Simulation summary

According to PBE, Cr3NiO6 (R3) (remark: not the ground state) has a density of 5.267 g/cm^3, an average nearest-neighbor distance of 1.955 Å, a length of lattice vector a of 4.987 Å, a c of 13.64 Å and an average Cr-site bond length (6 nearest neighbors) of 1.984 Å. According to HSE06, an ultrathin sheet of ordered SnGePI₀.₅Br₀.₅ (strained +1.5% along both in-plane axes) (remark: doubtful) has a valence band maximum below the vacuum level of 5.56 eV. At the PBE level, lanthanum gallate (I4/mcm) (in the LaAlO₃ lattice) shows an average nearest-neighbor distance of 2.034 Å and an average Ga-site bond length (6 nearest neighbors) of 1.937 Å. At the PBE level, Ag1 Al1 Mo12 Pt2 (P2/m) (-1% biaxial strain parallel to (010)) shows a longest Al–X distance (X = first-shell neighbor) of 2.800 Å and an out-of-plane strain ε_⊥ for the (010) orientation of 0.631 %. According to PBE, ordered Mg₀.₅Zn₀.₅Se (P3m1) has a hole effective mass m_h* harmonically averaged over directions of 0.346 mₑ, a Hill shear modulus of 19.64 GPa, a Young's modulus E in the Hill approximation of 52.11 GPa, a single-crystal elastic constant C11 of 77.78 GPa and a single-crystal elastic constant C12 of 38.76 GPa. At the PBEsol level, Hg2 Pb1 Te4 Zn1 (P1) shows a relative energy vs. Pmm2 ordering of -16.71 meV atom⁻¹. According to PET-OMat-S (machine-learned potential), As1 B1 In1 P1 (Pmm2) has a ΔH_f of 0.13 eV/atom. According to PBE, an ultrathin sheet of Se4 Sn1 Ti1 (strained +1.5% along both in-plane axes) has a vacuum work function of 5.92 eV.